GeIrZr (Pnma) | DFT-r2SCAN | imaginary part of the interband dielectric function at 3 eV 16 | imaginary part of the interband dielectric function at 5 eV 12